Calculated properties

Si-C bond rupture in the SiF₃-C₆H₅ model cluster by F⁻(aq), representing a pristine or plasma-processed low-k film, 3 additional explicit water molecules, 1 M etchant, associative mechanism / PBE0-D3(BJ)/SMD//B3LYP-D4 (remark: this method missed its lab check) / Gibbs energy change from the separated reactants to the first intermediate (adduct) at 25 °C -12.1 kJ mol⁻¹ / G_rel(TS2) at 25 °C (Si–O bond making, isolated reactants = 0) 13.3 kJ mol⁻¹ / Gibbs free energy change from the separated reactants to the second intermediate, an adduct, at 25 °C 9.5 kJ mol⁻¹ / ΔG of TS3 relative to separated reactants (Si–C bond breaking, H transfer, 25 °C) 100.5 kJ mol⁻¹ / G_rel of the product complex (25 °C, reference: infinitely separated reactants) -105.0 kJ mol⁻¹
OH⁻-mediated Si–Ge bond scission in the SiGe model cluster SiF₃-Ge(GeH₃)₃ in water, 3 additional explicit water molecules, 1 M etchant, associative mechanism / ωB97M-V/C-PCM//B3LYP-D4 (remark: this method missed its lab check) / Gibbs energy change from the separated reactants to the first intermediate (adduct) at 25 °C -77.5 kJ mol⁻¹ / Gibbs free energy change ΔG on going from the separated reactants to the second TS (Si–Ge scission) at 25 °C -64.6 kJ mol⁻¹ / ΔG(IM2) relative to isolated reactants (bond cleaved, new group on central atom, T = 25 °C) -67.9 kJ mol⁻¹ / ΔG(TS3, Si–O formation) vs. separated reactants at 25 °C -67.9 kJ mol⁻¹ / relative free energy ΔG of the bond-cleaved intermediate Int3 bearing a new group on the centre at 25 °C (separated reactants taken as zero) -73.6 kJ mol⁻¹ / free energy of the H-transfer transition state TS4 relative to the isolated reactants at 25 °C -62.2 kJ mol⁻¹